Computed values

compound	case	functional	remark	result
amorphous indium gallium zinc oxide with an atomic ratio of In:Ga:Zn = 5:1:6	O atom (bonded to 1 Ga and 3 Zn; 2.73 Å from the defect) at an O vacancy holding two H (charge +2; as one H on metal and a hydroxyl; the missing O was bonded to 2 In and 1 Ga; nearest metals Ga at 1.7 Å, In at 2.1 Å, Zn at 3.2 Å, In at 3.3 Å and Zn at 3.4 Å)	r²SCAN	such values missed their lab check; a learned potential made the glass	quadrupole coupling C_Q of ¹⁷O 4.30 MHz; field-gradient asymmetry η 0.51
ligand-exchange pathway from TiF₄ + BH₃ to TiHF₃ + BH₂F in the gas phase	-	ωB97X-D3(BJ)	-	reaction entropy at 298 K and 1 bar 26.8 J/(mol K); zero-point contribution to the reaction enthalpy 1.0 kJ/mol
a-Al₂O₃ (7.2 OH/nm²)	reaction O-H* + MoCl5 → O-MoCl4* + HCl at a full inhibitor layer of pyrrole (bound by pyrrole + OH* → C4H4N* + H2O; 2.7 per nm²), less one molecule per cell,, 1.11 nm² surface unit cell	r2SCAN+rVV10	an unconfirmed saddle; one patch of a glass that a learned potential made; the slab has a lower form	reacting H-Cl distance at the transition state 1.41 Å; reacting Mo-O distance at the transition state 1.94 Å; reacting O-H distance at the transition state 1.42 Å; reacting Mo-Cl distance at the transition state 2.80 Å
aqueous cleavage of the Ge-O bond of GeH2(GeH3)-OH (a cluster model of germanium) by F⁻	3 extra explicit H2O, [etchant] = 1 M, associative pathway	PBE0-D3(BJ)/SMD//B3LYP-D4	this method missed its lab check; rough, as its top isn't a saddle	Gibbs energy barrier at 25 °C (largest rise from the reactants or any minimum reached first) 78.5 kJ/mol; log10 of the Eyring rate per bond in s⁻¹ (25 °C, 1 mol/L of etchant) -1.0